- AgAl4 (space group P-6m2, no. 187), +2% (11-20) biaxial strain: EAM (force field) (remark: doubtful: it relaxed to a cell whose proportions differ from the given one's by over 8%) elastic strain energy 4.923 meV/atom, ⟨σ∥⟩ (tension positive) 1.808 GPa
- ordered Hf0.5Zr0.5O2 (space group I4_1/a, no. 88), uniaxially strained by -2.4% along [001]: PET-OMat-S (machine-learned potential) elastic strain energy 5.589 meV/atom, tension-positive uniaxial stress -6.831 GPa